Task: estimate the ωB97M-V/SMD//B3LYP-D4 result for the aqueous cleavage of the Si-O bond of Si(CH3)(OH)2-OSiH3 (a cluster model of a low-k organosilicate) by HF with H3O⁺ (3 further explicit waters, etchant at 1 mol/L, its parts already together, an alternative to the lowest path found, associative path) (remark: this method missed its lab check).
Answer: Gibbs energy barrier at 25 °C (largest rise from the reactants or any minimum reached first) 64.4 kJ/mol

Task: estimate the ωB97M-V/C-PCM//B3LYP-D4 result for the scission of the Si-N bond of Si(NHSiH₃)₂(NH₂)-NH₂ (a Si3N4 model cluster) by HF₂⁻ in aqueous solution (3 further explicit waters, etchant at 1 mol/L, an alternative to the lowest path found, associative path) (remark: this method missed its lab check; ωB97M-V's Si-N barriers are far below those from measured etch rates).
Answer: Gibbs energy barrier at 25 °C (largest rise from the reactants or any minimum reached first) 55.2 kJ/mol

Q: What does ωB97M-V/SMD//B3LYP-D4 give for the breaking of the Al-O bond in a cluster model of Al₂O₃, AlF₂(H₂O)-OAl(OH)₂(H₂O), on reaction with HF₂⁻ in the aqueous phase (3 further explicit waters, etchant at 1 mol/L, a path on which the metal first binds the new group) (remark: this method missed its lab check; the metal has fewer neighbors than in many solids, so may react far more easily than its film; the metal may hold too few waters; ωB97M-V's barriers on metals are below measured ones; forms with a further bridge, which can be much lower, were left out)?
A: The Gibbs energy barrier at 25 °C (largest rise from the reactants or any minimum reached first) is 28.9 kJ/mol and the log10 of the Eyring rate per bond in s⁻¹ (25 °C, 1 mol/L of etchant) is 7.7.

Q: What does ωB97M-V/C-PCM//B3LYP-D4 give for the aqueous cleavage of the Si-C bond of Si(OH)3-CH2OH (a cluster model of a low-k film, as made or after a plasma) by HF2⁻ (3 further explicit waters, etchant at 1 mol/L, associative path) (remark: this method missed its lab check; B3LYP-D4 and ωB97M-V disagree, so the saddle may be misplaced)?
A: The Gibbs energy barrier at 25 °C (largest rise from the reactants or any minimum reached first) is 141.3 kJ/mol and the log10 of the Eyring rate per bond in s⁻¹ (25 °C, 1 mol/L of etchant) is -12.0.

Q: What does PBE0-D3(BJ)/SMD//B3LYP-D4 give for the aqueous cleavage of the Si-O bond of Si(OH)2-O in the ring Si(OH)2O(SiH2O)4 (a cluster model of SiO2) by water (helped by H3PO4) (3 further explicit waters, etchant at 1 mol/L, an alternative to the lowest path found, associative path) (remark: this method missed its lab check)?
A: The Gibbs energy barrier at 25 °C (largest rise from the reactants or any minimum reached first) is 82.4 kJ/mol.

Q: What does r2SCAN-D4/SMD//B3LYP-D4 give for the aqueous reaction between HF and SiF₃-CH(SiH₃)₂ (a cluster analogue of SiC or SiCO) that breaks the Si–C linkage (3 further explicit waters, etchant at 1 mol/L, an alternative to the lowest path found, associative path) (remark: this method missed its lab check)?
A: The Gibbs energy barrier at 25 °C (largest rise from the reactants or any minimum reached first) is 138.1 kJ/mol.

Q: What does ωB97M-V/C-PCM//B3LYP-D4 give for Si(OSiH₃)(OH)₂–CH₃ + HF (aqueous Si–C cleavage, low-k organosilicate cluster model) (3 further explicit waters, etchant at 1 mol/L, an alternative to the lowest path found, associative path) (remark: this method missed its lab check)?
A: The Gibbs energy barrier at 25 °C (largest rise from the reactants or any minimum reached first) is 170.5 kJ/mol.

Q: What does DLPNO-CCSD(T)/CBS//B3LYP-D4 plus ωB97M-V/SMD solvation give for Si-O bond breaking by HF₂⁻(aq) in a cluster model of hydrogen silsesquioxane (SiH₂(OH)-OSiH₃) (3 further explicit waters, etchant at 1 mol/L, associative path) (remark: this method missed its lab check)?
A: The Gibbs energy barrier at 25 °C (largest rise from the reactants or any minimum reached first) is 45.8 kJ/mol and the log10 of the Eyring rate per bond in s⁻¹ (25 °C, 1 mol/L of etchant) is 4.8.

Task: estimate the PBE0-D3(BJ)/SMD//B3LYP-D4 result for the Si–O bond-breaking reaction of the SiO₂ model cluster Si(OSiH₃)₂F-OSiH₃ with HF and H₃PO₄ in water (3 further explicit waters, etchant at 1 mol/L, its parts already together, associative path) (remark: this method missed its lab check).
Answer: Gibbs energy barrier at 25 °C (largest rise from the reactants or any minimum reached first) 64.4 kJ/mol and log10 of the Eyring rate per bond in s⁻¹ (25 °C, 1 mol/L of preassociated etchant) 1.5

Q: What does PBE0-D3(BJ)/SMD//B3LYP-D4 give for the aqueous cleavage of the Si-O bond of C6H18O3Si3 (SMILES C[Si]1(C)O[Si](C)(C)[O:2][Si:1](C)(C)O1, between its mapped atoms) by water (3 further explicit waters, in pure water, an alternative to the lowest path found, associative path) (remark: this method missed its lab check)?
A: The Gibbs energy barrier at 25 °C (largest rise from the reactants or any minimum reached first) is 145.8 kJ/mol.

Q: What does DLPNO-CCSD(T)/CBS//B3LYP-D4 plus ωB97M-V/SMD solvation give for the hydrolysis of the Si-Si bond in SiH(SiH₃)F-SiH₃ (a cluster model of silicon) in aqueous solution (3 further explicit waters, in pure water, an alternative to the lowest path found, associative path) (remark: this method missed its lab check)?
A: The Gibbs energy barrier at 25 °C (largest rise from the reactants or any minimum reached first) is 111.5 kJ/mol.

Q: What does ωB97M-V/SMD//B3LYP-D4 give for the aqueous cleavage of the Si-Cl bond of Si(SiH3)3-Cl (a cluster model of silicon after a halogen's etch) by F⁻ (1 further explicit water, etchant at 1 mol/L, associative path) (remark: this method missed its lab check; rough, as its top isn't a saddle; with so few waters the separated reactants lie too high, so the etchant seems too reactive)?
A: The Gibbs energy barrier at 25 °C (largest rise from the reactants or any minimum reached first) is 41.4 kJ/mol and the log10 of the Eyring rate per bond in s⁻¹ (25 °C, 1 mol/L of etchant) is 5.5.

Task: estimate the PBE0-D3(BJ)/SMD//B3LYP-D4 result for the oxidation of the Ge–Si bond in Ge(OSiH₃)₂(SiH₃)-SiH₃ (a cluster model of native-oxide-covered SiGe) by aqueous H₂O₂ (3 further explicit waters, etchant at 1 mol/L, an alternative to the lowest path found, multistep oxidation) (remark: this method missed its lab check; ωB97M-V's barriers for Ge and SiGe are far above those from measured etch rates).
Answer: Gibbs energy barrier at 25 °C (largest rise from the reactants or any minimum reached first) 94.5 kJ/mol

Task: estimate the PBE0-D3(BJ)/SMD//B3LYP-D4 result for the aqueous cleavage of the Ga-O bond of Ga(OH)F(H2O)-OGa(OH)2(H2O) (a cluster model of Ga2O3) by acid hydrolysis with H3O⁺ (3 further explicit waters, etchant at 1 mol/L, hydrolysis) (remark: this method missed its lab check; the metal has fewer neighbors than in many solids, so may react far more easily than its film; the metal may hold too few waters; ωB97M-V's barriers on metals are below measured ones; forms with a further bridge, which can be much lower, were left out).
Answer: Gibbs energy barrier at 25 °C (largest rise from the reactants or any minimum reached first) 34.5 kJ/mol and log10 of the Eyring rate per bond in s⁻¹ (25 °C, 1 mol/L of etchant) 6.7

Q: What does ωB97M-V/C-PCM//B3LYP-D4 give for H₃PO₄-assisted hydrolysis of the Si-Br bond of Si(SiH₃)₃-Br (cluster model of halogen-etched Si) in water (3 further explicit waters, etchant at 1 mol/L, associative path) (remark: this method missed its lab check; rough, as its top isn't a saddle)?
A: The Gibbs energy barrier at 25 °C (largest rise from the reactants or any minimum reached first) is 50.2 kJ/mol and the log10 of the Eyring rate per bond in s⁻¹ (25 °C, 1 mol/L of etchant) is 4.0.

Q: What does LC-ωPBE-D3(BJ)/SMD//B3LYP-D4 give for the breaking of the In-O bond in a cluster model of In₂O₃, InF₂(H₂O)-OIn(OH)₂(H₂O), on reaction with HF₂⁻ in the aqueous phase (3 further explicit waters, etchant at 1 mol/L, an alternative to the lowest path found, a path on which the metal first binds the new group) (remark: this method missed its lab check; the metal has fewer neighbors than in many solids, so may react far more easily than its film; the metal may hold too few waters; ωB97M-V's barriers on metals are below measured ones; forms with a further bridge, which can be much lower, were left out)?
A: The Gibbs energy barrier at 25 °C (largest rise from the reactants or any minimum reached first) is 55.6 kJ/mol.

Task: estimate the PBE0-D3(BJ)/SMD//B3LYP-D4 result for the HF pathway for Si–N cleavage of the SiO_xN_y model cluster Si(OSiH₃)₂(NH₂)-NHSiH₃ in water (3 further explicit waters, etchant at 1 mol/L, an alternative to the lowest path found, associative path) (remark: this method missed its lab check; ωB97M-V's Si-N barriers are far below those from measured etch rates).
Answer: Gibbs energy barrier at 25 °C (largest rise from the reactants or any minimum reached first) 62.3 kJ/mol

Q: What does ωB97M-V/SMD//B3LYP-D4 give for the breaking of the Ga-O bond in a cluster model of Ga₂O₃, Ga(OH)F(H₂O)-OGa(OH)₂(H₂O), on reaction with OH⁻ in the aqueous phase (3 further explicit waters, etchant at 1 mol/L, hydrolysis) (remark: this method missed its lab check; the metal has fewer neighbors than in many solids, so may react far more easily than its film; the metal may hold too few waters; ωB97M-V's barriers on metals are below measured ones; forms with a further bridge, which can be much lower, were left out)?
A: The Gibbs energy barrier at 25 °C (largest rise from the reactants or any minimum reached first) is 22.8 kJ/mol and the log10 of the Eyring rate per bond in s⁻¹ (25 °C, 1 mol/L of etchant) is 8.8.

Task: estimate the r2SCAN-D4/SMD//B3LYP-D4 result for the aqueous cleavage of the Si-O bond of Si(CH=CH2)(OH)2-OSiH3 (a cluster model of a low-k film or a silane's monolayer) by HF with H3O⁺ (3 further explicit waters, etchant at 1 mol/L, its parts already together, an alternative to the lowest path found, associative path) (remark: this method missed its lab check).
Answer: Gibbs energy barrier at 25 °C (largest rise from the reactants or any minimum reached first) 62.3 kJ/mol

Task: estimate the r2SCAN-D4/SMD//B3LYP-D4 result for the aqueous cleavage of the In-N bond of In(OH)F(H2O)-NHIn(OH)2(H2O) (a cluster model of InN) by HF with H3O⁺ (3 further explicit waters, etchant at 1 mol/L, its parts already together, a path on which the metal first binds the new group) (remark: this method missed its lab check; the metal has fewer neighbors than in many solids, so may react far more easily than its film; the metal may hold too few waters; ωB97M-V's barriers on metals are below measured ones; forms with a further bridge, which can be much lower, were left out).
Answer: Gibbs energy barrier at 25 °C (largest rise from the reactants or any minimum reached first) 79.4 kJ/mol and log10 of the Eyring rate per bond in s⁻¹ (25 °C, 1 mol/L of preassociated etchant) -1.1

Task: estimate the ωB97M-V/SMD//B3LYP-D4 result for the aqueous cleavage of the Si-N bond of Si(OH)2-NH in the ring Si(OH)2NH(SiH2NH)3 (a cluster model of silicon nitride) by H3PO4 (3 further explicit waters, etchant at 1 mol/L, associative path) (remark: this method missed its lab check; ωB97M-V's Si-N barriers are far below those from measured etch rates).
Answer: Gibbs energy barrier at 25 °C (largest rise from the reactants or any minimum reached first) 38.4 kJ/mol, log10 of the Eyring rate per bond in s⁻¹ (25 °C, 1 mol/L of etchant) 6.1 and log10 of the second-order Eyring rate constant per bond in L mol⁻¹ s⁻¹ (25 °C, dilute limit) 6.1

Task: estimate the LC-ωPBE-D3(BJ)/SMD//B3LYP-D4 result for the aqueous cleavage of the Si-O bond of SiF3-OSi(OH)3 (a cluster model of SiO2) by F⁻ with NH4⁺ (3 further explicit waters, etchant at 1 mol/L, its parts already together, associative path) (remark: this method missed its lab check).
Answer: Gibbs energy barrier at 25 °C (largest rise from the reactants or any minimum reached first) 36.4 kJ/mol and log10 of the Eyring rate per bond in s⁻¹ (25 °C, 1 mol/L of preassociated etchant) 6.4

Q: What does ωB97M-V/SMD//B3LYP-D4 give for the aqueous cleavage of the Ge-H bond of GeH(SiH3)(OH)-H (a cluster model of SiGe) by HF2⁻ (3 further explicit waters, etchant at 1 mol/L, associative path) (remark: this method missed its lab check; ωB97M-V's barriers for Ge and SiGe are far above those from measured etch rates)?
A: The Gibbs energy barrier at 25 °C (largest rise from the reactants or any minimum reached first) is 115.3 kJ/mol, the log10 of the Eyring rate per bond in s⁻¹ (25 °C, 1 mol/L of etchant) is -7.4 and the log10 of the second-order Eyring rate constant per bond in L mol⁻¹ s⁻¹ (25 °C, dilute limit) is -7.4.

Q: What does ωB97M-V/SMD//B3LYP-D4 give for Si–Ge bond cleavage in Si(SiH₃)₂(OH)-GeH₃ (a cluster model of SiGe) by F⁻ in aqueous solution (3 further explicit waters, etchant at 1 mol/L, an alternative to the lowest path found, direct path with no adduct) (remark: this method missed its lab check; ωB97M-V's barriers for Ge and SiGe are far above those from measured etch rates)?
A: The Gibbs energy barrier at 25 °C (largest rise from the reactants or any minimum reached first) is 56.4 kJ/mol.